First-principles data

DFT (r2SCAN) predicts that MgPd6SnB in F-43m has an energy of formation of -0.53 eV per atom. DFT (r2SCAN) predicts that Al<sub>8</sub>Ir<sub>2</sub>OsTh<sub>2</sub>Ti in #63 has an energy of formation of -0.75 eV per atom. DFT (r2SCAN) gives MoSbTi<sub>4</sub> in #164 an energy of formation of -0.20 eV per atom. hybrid DFT (HSE06) gives Li<sub>3</sub>MgN<sub>3</sub>Zn<sub>2</sub> in #44 an energy of formation of -0.43 eV per atom. r2SCAN+rVV10 gives F<sub>6</sub>Hg<sub>2</sub>Sb in #65 an energy of formation of -2.04 eV per atom. DFT (r2SCAN) predicts that trigonal PrLi₃Sb₂ in P3̄m1, no. 164 has an energy of formation of -1.00 eV per atom. DFT (r2SCAN) gives Si<sub>2</sub>Tc<sub>2</sub>Th in #139 an energy of formation of -0.69 eV per atom. DFT (r2SCAN) predicts that BaCa2H6 in P-62m has an energy of formation of -0.61 eV per atom. DFT (r2SCAN) predicts that CsO<sub>2</sub>Y in #166 has an energy of formation of -2.89 eV per atom. DFT (r2SCAN) gives Ag<sub>3</sub>I<sub>3</sub>PbS in #160 an energy of formation of -0.36 eV per atom. DFT (r2SCAN) predicts that BiHg<sub>3</sub>Pb<sub>2</sub>Sr<sub>3</sub> in #156 has an energy of formation of -0.58 eV per atom. HSE06+D3 predicts that IInSe in #58 has an energy of formation of -0.59 eV per atom. DFT (r2SCAN) predicts that Ti3Tc3BP2 in P-62m has an energy of formation of -1.08 eV per atom. DFT (r2SCAN) predicts that kolbeckite (ScPO<sub>4</sub>·2H<sub>2</sub>O) has an energy of formation of -2.10 eV per atom. In the lab, ScPO4·2H2O (P21/c) shows a formation enthalpy of -2421 kJ/mol for ScPO4(H2O)2 (298 K). r2SCAN+rVV10 gives CaSiN2 in Pna21 an energy of formation of -1.49 eV per atom. r2SCAN+rVV10 gives Cs<sub>4</sub>S<sub>5</sub>Te in #31 an energy of formation of -1.03 eV per atom. DFT (r2SCAN) gives CaO<sub>3</sub>Ti in #148 an energy of formation of -3.40 eV per atom. Experiment gives CaO3Ti (Pnma) a formation enthalpy of -1660.6 kJ/mol (298 K). r2SCAN+rVV10 gives CNb<sub>2</sub>Se<sub>2</sub> in #166 an energy of formation of -0.92 eV per atom. DFT-PBEsol gives Ag<sub>2</sub>Ca<sub>4</sub>Pt<sub>2</sub>Zr in #139 an energy of formation of -0.54 eV per atom. DFT (r2SCAN) gives Al<sub>5</sub>B<sub>4</sub>Mo<sub>4</sub>Ni<sub>3</sub> in #47 an energy of formation of -0.53 eV per atom. DFT (r2SCAN) predicts that Lu2Pt in I4/mmm has an energy of formation of -0.87 eV per atom. r2SCAN+rVV10 gives CH<sub>5</sub>B<sub>5</sub> in #2 an energy of formation of -0.14 eV per atom. DFT (r2SCAN) gives Li6CaMg2O6 in R-3 an energy of formation of -2.35 eV per atom. r2SCAN+rVV10 gives RbNa2CuO2 in I4/mmm an energy of formation of -1.24 eV per atom. r2SCAN+rVV10 gives CLa<sub>2</sub>Si<sub>3</sub>Th<sub>3</sub> in #193 an energy of formation of -0.65 eV per atom. vdW-DF3-opt2 gives MoTaTe in #129 an energy of formation of -0.08 eV per atom. DFT (r2SCAN) gives Al<sub>2</sub>MgS<sub>4</sub> in #62 an energy of formation of -1.40 eV per atom. r2SCAN+rVV10 gives Li6GeBr8 in Fm-3m an energy of formation of -1.49 eV per atom. DFT-PBEsol gives Al<sub>2</sub>B<sub>6</sub>Hf in #191 an energy of formation of -0.35 eV per atom. r2SCAN+rVV10 gives cubic perovskite Cl<sub>3</sub>CsPb an energy of formation of -1.81 eV per atom. DFT (r2SCAN) gives Li<sub>2</sub>P<sub>2</sub>Y in #139 an energy of formation of -0.98 eV per atom. r2SCAN+rVV10 predicts that Cl<sub>2</sub>Sn in #225 has an energy of formation of -1.15 eV per atom. Measurements on Cl2Sn (Pnma) find a formation enthalpy of -79.1 kcal/mol, or -1.14 eV/atom (298 K).